DFT results

crystal & symmetry & case & functional & result \\
\hline
K$_{2}$SCl$_{4}$Br$_{2}$ & I4/m & (101) surface plane, 11.3 Å thick & HSE06 & mean NN distance 2.556 Å; separation of the film's two opposite outermost atomic planes 9.080 Å; minimum nearest-neighbour distance 2.261 Å \\
Nb2RuCo3 & P63/mmc & (10-10) surface, 4.1 Å film & r2SCAN & mean NN distance 2.404 Å; separation of the film's two opposite outermost atomic planes 2.834 Å; minimum nearest-neighbour distance 2.224 Å \\
AlNaSe$_{2}$ & I4/mcm & (100) surface plane, 11.3 Å thick & HSE06 & mean NN distance 2.589 Å; separation of the film's two opposite outermost atomic planes 10.39 Å; minimum nearest-neighbour distance 2.406 Å \\
BiSF & Pnma & two-dimensional crystal, thickness 1 layer & rVV10 & mean NN distance 2.486 Å; thickness between the outermost atoms 3.246 Å; unit cell dimension a 4.078 Å; b-axis lattice constant 6.642 Å \\
Ni$_{2}$Pt$_{4}$Co$_{3}$ & - & slab cut parallel to the (100) plane, thickness: approx. 8 Å, indexing: ordered cell, substitution: Pd for outermost Pt & PBEsol & mean NN distance 2.477 Å; thickness between the outermost atoms 6.435 Å; distance from a substituent to the closest unsubstituted atom of the slab 2.514 Å \\
Zn2In3 & P4/mbm & (101) surface, 12.6 Å film & r2SCAN & mean NN distance 2.718 Å; separation of the film's two opposite outermost atomic planes 12.09 Å; minimum nearest-neighbour distance 2.550 Å \\
ordered Sn$_{0.5}$Ge$_{0.5}$S$_{0.5}$Se$_{1.5}$ & Cm & two-dimensional crystal, N = 2 layers & r2SCAN+D3(BJ) & mean NN distance 2.540 Å; thickness between the outermost atoms 9.363 Å; average interlayer distance d 6.136 Å \\
Co$_{2}$Sc$_{5}$ & C2/c & (110) surface plane, 10.8 Å thick & r2SCAN & mean NN distance 2.455 Å; separation of the film's two opposite outermost atomic planes 9.752 Å; minimum nearest-neighbour distance 2.315 Å \\
AgPdSrAs$_{2}$ & P4/nmm & (100) surface plane, 4.4 Å thick & r2SCAN & mean NN distance 2.657 Å; separation of the film's two opposite outermost atomic planes 2.619 Å; minimum nearest-neighbour distance 2.467 Å \\
Pt$_{5}$Ti$_{3}$ & P4/mmm & (110) surface plane, 7.0 Å thick & r2SCAN & mean NN distance 2.597 Å; separation of the film's two opposite outermost atomic planes 4.610 Å; minimum nearest-neighbour distance 2.545 Å \\
RhNb & Pmma & (110) surface plane, 3.7 Å thick & r2SCAN & mean NN distance 2.399 Å; separation of the film's two opposite outermost atomic planes 3.386 Å; minimum nearest-neighbour distance 2.291 Å \\
Mo$_{2}$Ti$_{3}$ & R$\bar{3}$m & (0001) surface plane, 18.3 Å thick & r2SCAN & mean NN distance 2.621 Å; separation of the film's two opposite outermost atomic planes 17.09 Å; minimum nearest-neighbour distance 2.529 Å \\
Ag$_{2}$CaLi$_{2}$P$_{2}$ & R$\bar{3}$m & (10$\bar{1}$1) surface plane, 3.6 Å thick & r2SCAN & mean NN distance 2.453 Å; separation of the film's two opposite outermost atomic planes 4.052 Å; minimum nearest-neighbour distance 2.321 Å \\
Al$_{5}$NiPtBa & Imm2 & (010) surface plane, 14.4 Å thick & r2SCAN & mean NN distance 2.540 Å; separation of the film's two opposite outermost atomic planes 13.14 Å; minimum nearest-neighbour distance 2.237 Å \\
Nb$_{4}$TaGe$_{3}$ & I4/mcm & (100) surface plane, 10.1 Å thick & r2SCAN & mean NN distance 2.638 Å; separation of the film's two opposite outermost atomic planes 9.186 Å; minimum nearest-neighbour distance 2.580 Å \\
Y$_{5}$CS$_{5}$ & C2/m & (100) surface plane, 11.5 Å thick & r2SCAN & mean NN distance 2.598 Å; separation of the film's two opposite outermost atomic planes 9.982 Å; minimum nearest-neighbour distance 2.380 Å \\